First-principles data

[r2SCAN+rVV10] one Ag atom on free-standing graphene with a single C vacancy, at 6% biaxial tension (remark: not checked against measurements; leaving the opening costs more): out-of-plane migration barrier through the layer from the landing site = 1.20 eV
[RPBE//rev-vdW-DF2] reaction SiHBr2* → SiBr2* + H* on Si-terminated ZrSi2(021) (axes c < a < b): forward barrier E_a,fwd, referenced to the adsorbed reactant = 0.46 eV
[r2SCAN+rVV10] perovskite CaTiO3, (001) film at -1% biaxial strain, space group Pm, pseudocubic axes a ≤ b (remark: not checked against measurements): lattice constant a = 3.771 Å, b-axis length = 3.771 Å, cell length c = 3.843 Å, cell volume divided by the number of formula units = 54.63 Å3, average M–X–M angle between connected octahedra = 153.9 deg, greatest deviation of any interaxial angle from 90° = 0.9 deg
[LAK on r2SCAN geometries] amorphous oxide of In and Zn in the atomic ratio 1:2, Zn atom (bonded to 4 O; 3.85 Å from the defect) at an O vacancy (charge 0; the missing O was bonded to 1 In and 3 Zn; nearest metals In at 1.3 Å, Zn at 1.7 Å, Zn at 2.4 Å, Zn at 2.6 Å and Zn at 3.5 Å) (remark: such values missed their lab check; a learned potential made the glass): ⁶⁷Zn C_Q = -21.3 MHz
[r2SCAN meta-GGA] a-Ga2O3, O atom (bonded to 3 Ga; 3.96 Å from the defect) at interstitial H (charge -1; as H on metal; nearest metals Ga at 1.6 Å, Ga at 2.1 Å, Ga at 2.8 Å, Ga at 2.8 Å and Ga at 3.5 Å) (remark: such values missed their lab check; a learned potential made the glass; usually not the lowest form at this charge): NQCC C_Q for ¹⁷O = 6.00 MHz, quadrupolar asymmetry = 0.33
[CCSD(T)//ωB97X-D3(BJ)] gaseous ZrMeF, name: fluoro(methyl)zirconium (remark: not checked against measurements; a ground state's spin is unsure): VIE = 6.91 eV, adiabatic ionization potential = 6.64 eV, vertical EA = 0.96 eV, adiabatic electron affinity = 1.03 eV
[ωB97X-D3(BJ)] gaseous BFCl, name: chlorofluoroboron: distance between B and F = 1.307 Å, distance between B and Cl = 1.742 Å, chlorine–boron–fluorine angle = 122 deg
[harmonic transition-state theory on RPBE//rev-vdW-DF2] the reaction Sc(Cp)* → Sc(cyclo[CCHCHCHCH])* + H* on Al/Sc-terminated Al3Sc(111) precovered with 13.8 Al per nm², 1.16 nm² cell: lg(k_fwd/s⁻¹) at 200 °C = -6.8, lg(k_fwd/s⁻¹) at 300 °C = -3.4, lg(k_fwd/s⁻¹) at 400 °C = -1.1
[B3LYP-D4/C-PCM] first intermediate in the aqueous cleavage of the Si-O bond of Si(OSiH3)(OH)2-OSiH3 (a cluster model of SiO2) by water (helped by H2PO4⁻), 3 further explicit waters, etchant at 1 mol/L, associative path; at this point: adduct: d(Si–O) for the bond to the leaving group = 1.661 Å
[PBEsol on r2SCAN+rVV10 geometries] unsupported 4-cation-layer (011) slab cleaved from ferroelectric o-HfO2 (Pca21), polar c axis, 1×2 supercell, 1 O²⁻ added to the positive surface and as many removed from the negative surface per 74 Å² cell, surfaces labeled by the as-cut polarization (remark: not checked against measurements): E_rel of the parent crystal (reference: bulk monoclinic P21/c) = 60.0 meV per cation
[HSE06 on r2SCAN geometries] a-InGaZnO (In:Ga:Zn = 2:1:2), In atom (bonded to 5 O; to 6 O without the defect; 2.56 Å from the defect) at an O vacancy (charge 0; the missing O was bonded to 2 In, 1 Ga and 1 Zn; nearest metals Zn at 1.5 Å, In at 1.9 Å, Ga at 2.5 Å, In at 2.6 Å and Zn at 3.1 Å) (remark: such values missed their lab check, which had only other elements; a learned potential made the glass): nuclear quadrupole interaction constant C_Q(¹¹⁵In) = 174 MHz
[harmonic transition-state theory on optB88-vdW//rev-vdW-DF2] elementary step CH3C(CH2)CH2* + * → CH3C(CH)CH2* + H* on RuAl(100) with Al termination (remark: the same calculation in rev-vdW-DF2 missed its lab check on barriers): lg(k_fwd/s⁻¹) at 200 °C = -1.4, lg(k_fwd/s⁻¹) at 300 °C = 1.2, lg(k_fwd/s⁻¹) at 400 °C = 3.0, log10 of the backward rate constant in site⁻¹ s⁻¹ at 300 °C and unit coverages = 5.7
[r2SCAN meta-GGA] low-density a-InGaZnO4 (ρ = 5.53 g/cm³), In atom (neighbours O at 2.09, 2.13, 2.18, 2.18, 2.19 and 2.19 Å; nearest metal Zn at 2.96 Å; 4.18 Å from the defect) at interstitial H (charge 0; as H on metal; nearest metals Zn at 1.7 Å, Zn at 1.8 Å, Ga at 2.6 Å, Ga at 3.3 Å and Zn at 3.3 Å) (remark: a learned potential made the glass; this form is never the stable one in HSE06): s-like net spin within the atom's PAW radius = -0.003 electrons, atomic p spin population (PAW sphere) = 0.002 electrons, spin-up minus spin-down d occupation in the atom's PAW sphere = 0.005 electrons
[transition-state theory on r2SCAN+rVV10] clean cobalt (0001) surface, reaction MoCl5 → MoCl4* + Cl* at a full inhibitor layer of 3-hexyne (bound by hexyne → C6H9* + ½ H2; 3.4 per nm²), 10 Pa gas pressure, 1.47 nm² cell (remark: not checked against measurements; a product has no bond to the surface, and might desorb; each molecule is taken to wait as the bound ion; from a constrained structure, not a true saddle; with estimated vibrations): log10(k_−1/s⁻¹) for the reverse step at 400 °C = 9.2
[rev-vdW-DF2] F in place of one Mo atom 0.6 Å below the Si-terminated Mo3Si(110) surface, F relaxes off the site (remark: this method missed its lab check on pure metals; metastable, as the impurity lies lower away from the site): F_Mo defect formation energy with chemical potentials fixed by gas-phase HF minus ½ H2 for F and the elemental solid for Mo = 1.47 eV, segregation energy ΔE_seg referenced to a like site 4.1 Å beneath the surface (negative values favour this site) = -1.76 eV
[scalar-relativistic CCSD(T)] single gas-phase pair of neutral P and W atoms, head-on impact, CM-frame energies, lowest electronic state obtained (remark: not checked against measurements; lacks spin-orbit coupling, which matters here; less sure, as one determinant describes the pair poorly): distance of closest approach at 100 eV = 1.042 Å
[TASK] near-interface Si dangling bond (three Si–C back bonds) in SiO2/4H-SiC(11-20) after F addition, interface 1, 0.8 Å inside the 4H-SiC (remark: one site in one model; shallow levels aren't counted; a lower structure may be missing): lowest-formation-energy charge state with the Fermi level at the valence band edge of 4H-SiC = 1 e, stable charge state at the CBM of 4H-SiC = 0.00 e
[r2SCAN+rVV10//rev-vdW-DF2] reaction CH4* → CH3* + H* on Al-terminated θ-CuAl2(001) precovered with 4.1 CH3 per nm², surface cell area 1.46 nm² (remark: the same calculation in rev-vdW-DF2 missed its lab check on clean surfaces' barriers; the surface itself rearranges): forward barrier E_a,fwd, referenced to the adsorbed reactant = 1.71 eV, activation barrier for the back reaction starting from separately adsorbed products = 1.58 eV, E_TS − E(gas-phase reactant) = 1.27 eV, transition-state energy relative to that on the clean surface, both referenced to the gas phase = 0.01 eV
[HSE06 hybrid DFT] Hf0.5Zr0.5O2-on-SiO2 dielectric stack on the (001) surface of silicon, O atom (bonded to 1 Si at 1.60 Å and 1 Hf at 1.99 Å with an angle of 131°; 1.7 Å into the amorphous SiO2 from the SiO2/Hf0.5Zr0.5O2 interface nearest the channel's lower face) in a stack (remark: one small model of the interface): q_IAO(O) in the ground state = -0.85 e
[r2SCAN+rVV10] clean copper (111) surface, reaction [C2H3O2]* + Ru(dmbd)(CO)3 → [C2H3O2]Ru(dmbd)(CO)2* + CO (Ru(dmbd)(CO)3 = tricarbonyl(2,3-dimethylbutadiene)ruthenium) at a full inhibitor layer of acetic acid (bound by AcOH → C2H3O2* + ½ H2; 6.7 per nm²), less one molecule per cell,, 1.48 nm² supercell (remark: not checked against measurements; an unconfirmed saddle): E_TS relative to the separated reactants = 1.44 eV, activation energy E_a referenced to the adsorbed state = 2.07 eV
[PBEsol on HSE06 geometries] germanium (Ge), Ge interstitial, at the measured lattice, charge +1, spin 1/2, about Cs symmetry, nucleus: Ge with 4 Ge at 2.44 to 2.46 Å, 3.39 Å from the atom with the most spin, mean of 2 alike (remark: this charge is never the stable one; the isotropic part lacks core polarization): isotropic hyperfine coupling A_iso of the ⁷³Ge nucleus = -7.83 MHz, b(⁷³Ge) (hyperfine tensor with A∥ = a + 2b) = -0.26 MHz
[harmonic transition-state theory on rev-vdW-DF2] the reaction SiCl2I2* → SiClI2* + Cl* on Si-terminated tetragonal MoSi2(112) (remark: this method missed its lab check on barriers; the path may rise further; the barrier may be far too high, as the path may not begin at the reactant's lowest pose; only an estimate, as no saddle converged): log10 of the backward rate constant in site⁻¹ s⁻¹ at 300 °C and unit coverages = -1.4, log10 of the reaction probability per gas-surface collision at 300 °C = -0.1
[r2SCAN meta-GGA] amorphous oxide of Ga and Zn in the atomic ratio 2:1, Ga atom (bonded to 4 O; 2.90 Å from the defect) at an O vacancy (charge +2; the missing O was bonded to 1 Ga and 2 Zn; nearest metals Ga at 1.9 Å, Zn at 2.9 Å, Ga at 2.9 Å, Zn at 3.0 Å and Zn at 3.1 Å) (remark: such values missed their lab check; a learned potential made the glass): ⁷¹Ga quadrupolar coupling constant C_Q = -18.3 MHz, quadrupolar asymmetry = 0.19
[r2SCAN meta-GGA] amorphous oxide of In and Zn in the atomic ratio 1:3, O atom (bonded to 4 Zn; 3.16 Å from the defect) at interstitial H (charge -1; as a hydroxyl; nearest metals Zn at 2.4 Å, In at 2.5 Å, Zn at 2.6 Å, In at 2.6 Å and Zn at 2.8 Å) (remark: such values missed their lab check; a learned potential made the glass; metals trap two of the electrons, and in HSE06 such forms are almost never as stable as charge +1; includes a lasting rearrangement of the glass): NQCC C_Q for ¹⁷O = 2.42 MHz, quadrupolar asymmetry = 0.46
[B2GP-PLYP-D3(BJ)//ωB97X-D3(BJ)] GeCl⁻ formation by electron attachment to gas-phase GeClBr with loss of a neutral bromine atom (remark: not checked against measurements): thermochemical threshold at 0 K = 2.23 eV
[r2SCAN+rVV10] bare, unpassivated (110) NiAl, O atom (bonded to C; one of 2 alike) of intact adsorbed CoCp(CO)2, adsorbate coverage of 1.08 per nm²: O–C bond length = 1.18 Å, perpendicular height above the outermost heavy atom of the adsorbate-free substrate = 2.6 Å
[optB88-vdW//rev-vdW-DF2] N loss from adsorbed MoNCl to give MoCl* and N* on β-Mo2N(001) with Mo/N termination (remark: this method puts whole depositions too far uphill): surface reaction energy ΔE, each adsorbate in its own cell = 0.44 eV
[RPBE//rev-vdW-DF2] Ru(0001) with adsorbed HCN (remark: the same calculation in rev-vdW-DF2 missed its lab check on binding energies): ΔG_ads (harmonic approximation, 200 °C, 10 Pa) = 0.01 eV, ΔG_ads (harmonic approximation, 300 °C, 10 Pa) = 0.26 eV, ΔG_ads (harmonic approximation, 400 °C, 10 Pa) = 0.51 eV
[r2SCAN meta-GGA] tetragonal (P42/nmc) ZrO2, clamped to the polar phase's (011) plane at -2% biaxial strain, in its own lowest orientation (remark: not checked against measurements): calculated E_gap = 4.56 eV
[r2SCAN+rVV10//rev-vdW-DF2] Ir(111) with adsorbed Ir(C2H4)2 (remark: the same calculation in rev-vdW-DF2 missed its lab check): energy of formation from Ir(s), CH4(g) and H2(g) = 3.43 eV
[r2SCAN+rVV10//rev-vdW-DF2] reaction cyclo[C(CCH2)CHCHCHCH]* → cyclo[C(C)CHCHCHCH]* + CH2* on Ni-terminated δ-Ni2Si(100) (axes b < a < c) (remark: not checked against measurements): surface reaction energy ΔE, each adsorbate in its own cell = 0.70 eV
[r2SCAN+rVV10] α-cristobalite SiO2(101) slab bearing 4.9 NH2 per square nanometer of surface, gain peak (mostly the rock of CH3 bonded to C) in the infrared difference spectrum (after less before, reacting groups only, field normal to the surface, 20 cm-1 line width) of the step N-H* + Hf(NEtMe)4 → N-Hf(NEtMe)3* + HNEtMe, cell area 1.6 nm² (remark: not checked against measurements; one of several forms of this termination; the product may have lower forms): increase in infrared intensity per cell (equivalent single line of the same height) = 13 km/mol